DFT results

crystal & space group & theory & energy of mixing from In4BAs3Sb2 and In4BP3Sb2 in the Cm structure [meV/atom] \\
\hline
In$_{4}$BAsP$_{2}$Sb$_{2}$ & Cm, No. 8 & r2SCAN+rVV10 & -2.884 \\